Simulation summary

With BEEF-vdW on rev-vdW-DF2 geometries, we obtain for an ordered monolayer of the carboxylic acid C7H5F9O2 (R-COOH → RCOO* + H*, R = 1H,1H,2H,2H-perfluorohexyl, H* on a surface anion) on bare rutile TiO2(110) (remark: not checked against measurements; sensitive to the slab's thickness; a small difference, which magnifies errors) a reaction energy per added molecule (on going from 2.09 to 2.61 per nm², negative if favourable) of -1.7 eV.
Calculations on an ordered monolayer of the carboxylic acid C7HF5O2 (R-COOH → RCOO* + ½ H2, R = pentafluorophenyl) on bare Pt(111) with optB88-vdW on rev-vdW-DF2 geometries (remark: not checked against measurements; a small difference, which magnifies errors) yield a reaction energy per added molecule (on going from 3.00 to 3.75 per nm², negative if favourable) of -1.9 eV and a reaction energy per added molecule (on going from 3.75 to 4.28 per nm², negative if favourable) of -1.5 eV.